Computed values

formula & symmetry & system & method & remark & heat of formation [eV/atom] \\
\hline
CaB2Se4 & I4/m & - & HSE06 & - & -0.68 \\
intermetallic Cu$_{2}$InSn & Pmmn & geometry optimized from Pmmn & MS1 & doubtful: it includes the strain energy of another functional's geometry & -0.05 \\
intermetallic U$_{3}$Fe$_{2}$NiAl$_{3}$ & P$\bar{6}$2m & - & PBEsol & doubtful & -0.20 \\
GaAlAsBi & Pmn2$_{1}$ & - & r2SCAN+rVV10 & - & -0.16 \\
NiCu3Al3 & R3m & - & r2SCAN+rVV10 & doubtful: it includes the strain energy of another functional's geometry & -0.17 \\
MnFe3Pt3Ni & Pmm2 & - & PBEsol & - & -0.14 \\
PbBeMgSiAs$_{4}$ & C2 & - & PET-MAD-S 1.6+D3(BJ) (machine-learned potential) & - & -0.22 \\
potassium sodium niobium sulfide (KNaNb$_{2}$S$_{6}$) & Cm & - & MACE-MPA-0 (machine-learned potential) & - & -0.92 \\